Simulation summary

Task: estimate the r2SCAN meta-GGA result for a (10-1) slab of OsTaTi4 (C2/m, #12).
Answer: specific surface energy 2.20 J/m²

Q: What does r2SCAN meta-GGA give for a (201) slab of ordered MgTe0.25Se0.5S0.25 (P-4m2, #115)?
A: The specific surface energy is 0.60 J/m².

Task: estimate the r2SCAN meta-GGA result for the (112) surface of ZrPdGe (Pnma).
Answer: specific surface energy 1.85 J/m²

Task: estimate the r2SCAN+rVV10 result for the (30-1) surface of Ba3Ge2N2 (P21/m).
Answer: specific surface energy 0.71 J/m²

Task: estimate the r2SCAN meta-GGA result for a (111) slab of Al3Nb12Ta (Pmmm, #47).
Answer: specific surface energy 2.45 J/m²

Task: estimate the r2SCAN+rVV10 result for a (010) slab of Ag2GeTe3 (Cmc21, #36).
Answer: specific surface energy 0.29 J/m²

Q: What does r2SCAN meta-GGA give for a (22-1) slab of Zn2CdTe3 (Cc, #9)?
A: The specific surface energy is 0.40 J/m².

Q: What does r2SCAN+rVV10 give for a (20-21) slab of ScCaSbTe (P63mc, #186) (remark: may be polar)?
A: The specific surface energy is 0.81 J/m².

Q: What does r2SCAN meta-GGA give for a (01-12) slab of Fe2Ge3 (R-3c, #167)?
A: The specific surface energy is 0.94 J/m².

Q: What does r2SCAN meta-GGA give for a (01-15) slab of InCdSbTe (R3m, #160) (remark: may be polar)?
A: The specific surface energy is 0.49 J/m².

Q: What does r2SCAN meta-GGA give for a (111) slab of Ga3Co (P42/mnm, #136) (without spin polarization)?
A: The specific surface energy is 1.06 J/m².

Q: What does r2SCAN meta-GGA give for a (101) slab of Al4Ta2Ca (I4/mmm, #139)?
A: The specific surface energy is 1.69 J/m².

Task: estimate the r2SCAN meta-GGA result for a (001) slab of LaCaGe2 (Amm2, #38).
Answer: specific surface energy 0.63 J/m²

Task: estimate the r2SCAN meta-GGA result for a (310) slab of filled skutterudite Fe4LaAs12.
Answer: specific surface energy 1.15 J/m²

Q: What does r2SCAN+rVV10 give for the (101) surface of LaCrSe3 (Pnma)?
A: The specific surface energy is 0.85 J/m².

Task: estimate the r2SCAN meta-GGA result for the (010) surface of Ba3SrMg4F16 (Cm).
Answer: specific surface energy 0.60 J/m²